First-principles data

Task: estimate the r²SCAN+SOC result for a neutral Ti vacancy (site 3 of 4) in Ti8ZnSb2 in P-1 (33-atom cell, from the pure elements) (remark: doubtful: it includes the strain energy of another functional's geometry).
Answer: formation energy 1.6 eV